Task: estimate the DFT-PBEsol result for the band of the antisymmetric stretch of H bonded to Ge and Si (one mode per cell) at the reacting site after the step Ge2H6(g) → Ge2H5* + H* (at the two atoms of one dimer (bare Si and bare Ge)) on (2×1) reconstruction of clean Si(001) (2.4 nm² supercell) (remark: not checked against measurements; the product may have lower forms; rough, from few k-points).
Answer: integrated IR absorption intensity per cell, summed over both in-plane polarisations 1200 km/mol

Q: What does ωB97X-D3(BJ) give for the activated complex in the gas-phase protolytic reaction between Si(CH3)4 and PH3 that yields CH3Si(CH3)2PH2 and CH4 (singlet PES)?
A: The imaginary frequency ν‡ (absolute value) is 1003 1/cm, the internuclear distance R(Si–H) of the additional bond between the two reactant fragments is 1.73 angstrom, the Mayer bond order of the additional Si–H bond between the two reactants is 0.25 and the Hirshfeld partial charge summed over the first reactant's atoms is 0.21 e.

Q: What does HSE06 ΔSCF on r²SCAN+rVV10 geometries give for an N atom (in C8H20N2OTa; bonded to 2 C and Ta) of the adsorbed product of the step O-Ta(NtBu)(NEt2)2* + H2O → O-Ta(NtBu)(NEt2)(OH)* + HNEt2 (earlier: Ta(NtBu)(NEt2)3 binds at O-H and loses NEt2 as HNEt2) on amorphous Ta2O5 surface with OH at an areal density of 4.7 nm⁻² (coverage = 0.79/nm2) (remark: not checked against measurements; one small patch, and a learned potential made the glass; the surface is metastable, as it has a lower form; the product may have lower forms)?
A: The N 1s CLS vs. N bonded to 2 C and Ta in the free Ta(NtBu)(NEt2)3 molecule is 0.14 eV.

Task: estimate the DFT-r2SCAN result for an O atom (bonded to 4 Zn; 3.85 Å from the defect) at interstitial H (charge -1; as a hydroxyl; nearest metals Zn at 2.5 Å, Ga at 2.5 Å, Zn at 2.6 Å, Zn at 2.7 Å and Zn at 3.0 Å) in amorphous Ga-Zn oxide (Ga:Zn = 1:2) (remark: not checked against measurements; a learned potential made the glass; metals trap two of the electrons, and in HSE06 such forms are almost never as stable as charge +1; includes a lasting rearrangement of the glass; without the cell's charged background, about 0.2 eV higher per unit of positive charge; with the core hole its sign may differ).
Answer: initial-state O 1s core-level shift (CLS) from the mean O binding energy in the defect-free film 0.10 eV and defect-induced initial-state shift in the O 1s binding energy of the same atom 0.45 eV